Calculated properties

r²SCAN+rVV10 gives LiInSn$_{2}$Sb$_{4}$ [#121] a total magnetic moment per atom of 0.00 μ_B/atom.